Computed values

Compound, Case, Functional, Remark, Principal ⁴⁷Ti hyperfine value (smallest in size) [MHz], Principal ⁴⁷Ti hyperfine value (middle in size) [MHz], Principal ⁴⁷Ti hyperfine value (largest in size) [MHz], Core-polarization part of the isotropic ⁴⁷Ti hyperfine coupling [MHz]
rutile (TiO2), "fluorine-on-oxygen substitution, charge 0, spin 1/2, about Cs symmetry, nucleus: Ti with 6 O at 1.91 to 2.03 Å, 3.54 Å from the atom with the most spin", DFT-HSE06, "hardly checked against measurements for such a metal; much of the isotropic part may be the PAW potential's error; the orbital term is left out, and may be large", -2.83, -2.85, -4.14, 1.08